First-principles data

## tetragonal LaIrPdP2 (P4/nmm)
DFT (r2SCAN) results
Re εr at 633 nm wavelength: 1.1
imaginary dielectric function ε2(633 nm): 9.9

## tetragonal Ca4MgPd3 (I4/mcm)
DFT (r2SCAN) results
Re εr at 633 nm wavelength: -8.0
imaginary dielectric function ε2(633 nm): 9.3